Calculated properties

MgZn₆O₇ [Cm, No. 8], neutral V_Zn defect (site 4 of 6), 28-atom cell by BEEF-vdW -> net spin moment of the cell 1.93 μB, largest spin moment on one atom 0.325 μB
Ba₃Sn₂O₇ [I4/mmm, No. 139], Nb_Sn defect, 1 in 4 by r2SCAN (remark: doubtful: the moment doesn't fit the electron count, so bands are partly filled on this k-mesh) -> net spin moment of the cell 0.875 μB, largest spin moment on one atom 0.463 μB
diamond cubic elemental silicon, Cd_Si defect, 1 in 54 by r2SCAN+rVV10 (remark: doubtful: the moment doesn't fit the electron count, so bands are partly filled on this k-mesh) -> net spin moment of the cell 0.750 μB, largest spin moment on one atom 0.053 μB
Hf₃V₂Se₉Te [P3m1, No. 156], Bi_V defect (next to 6 Se), 1 in 6 by HSE03 -> net spin moment of the cell 5.134 μB, largest spin moment on one atom 1.784 μB